DFT results

- trigonal ScAl2Ga3As6 in P31m, No. 157: PET-MAD-S 1.6 (machine-learned potential) B0 65 GPa
- Ga7AlSbP2As5 in Pm: GFN1-xTB (tight binding) B0 60 GPa
- trigonal HfZr2N3 in P-3m1, No. 164: SevenNet-0 (machine-learned potential) B0 268 GPa
- Al4P2AsSb in Pmm2: GFN1-xTB (tight binding) B0 69 GPa